{"formula": "AlCa2Ge3Ni4", "sg": "P-4m2", "xc": "r²SCAN", "electric field gradient Vzz at Ca [×10²¹ V/m²]": 1.02, "asymmetry parameter of the electric field gradient at Ca": 0.72, "Ca NQCC (absolute value) [MHz]": 1.00, "highest zero-field quadrupole resonance frequency of the Ca nuclei [MHz]": 0.203, "electric field gradient Vzz at Al [×10²¹ V/m²]": -1.54, "asymmetry parameter of the electric field gradient at Al": 0.00}
{"formula": "LaMnOTe2", "sg": "C2/m", "xc": "r²SCAN", "modulus of the Mn atomic spin moment with SO coupling [Bohr magnetons]": 3.95, "spin contribution to the total magnetic moment with SOC [μB per formula unit]": 4.12}
{"formula": "pentlandite-type Co8FeS8", "xc": "r²SCAN", "average Bader volume per Co atom [Å3]": 10.3, "average Bader volume per Fe atom [Å3]": 9.7, "average Bader volume per S atom [Å3]": 16.9}
{"formula": "Ge2P3Sc6Se", "sg": "C2/m", "xc": "r²SCAN", "average Bader volume per Sc atom [Å3]": 11.0, "average Bader volume per Ge atom [Å3]": 29.8, "average Bader volume per P atom [Å3]": 27.6, "average Bader volume per Se atom [Å3]": 28.5}
{"formula": "Y6Sn2BiTe3", "sg": "C2/m", "xc": "r²SCAN+rVV10", "ρ × λ (worst axis) [×10⁻¹⁶ Ω m²]": 43.6}
{"formula": "LuTiO3", "sg": "Pnma", "xc": "r²SCAN+U", "electric field gradient Vzz at Lu [×10²¹ V/m²]": -19.3, "asymmetry parameter of the electric field gradient at Lu": 0.70, "Lu NQCC (absolute value) [MHz]": 1626, "highest zero-field quadrupole resonance frequency of the Lu nuclei [MHz]": 330, "electric field gradient Vzz at Ti [×10²¹ V/m²]": 7.12, "asymmetry parameter of the electric field gradient at Ti": 0.62}
{"formula": "AgAuSr4", "sg": "P4/mmm", "xc": "r²SCAN", "fraction of daylight transmitted by a 10-nm-thick film [%]": 53, "width of the energy range where the principal components of Re ε differ in sign [eV]": 0.00, "⟨ε2^inter⟩ (800–2500 nm)": 24}
{"formula": "Ag2Cl4Li", "sg": "Imma", "xc": "HSE06", "size of the largest magnetic moment inside any silver atomic sphere [Bohr magnetons]": 0.39, "size of the largest magnetic moment inside any chlorine atomic sphere [Bohr magnetons]": 0.14}